First-principles data

Task: estimate the HSE03 result for Ni2Cd3 (space group P-3m1) (on the lattice of Pd2Cd3).
Answer: calculated energy band gap 0.00 eV